According to hybrid DFT (HSE06), Rb2SCl4 (I4/mmm) has a calculated direct band gap of 3.55 eV.
According to hybrid DFT (HSE06), Mo2AgAsS3 (Pm) has a calculated direct band gap of 1.43 eV.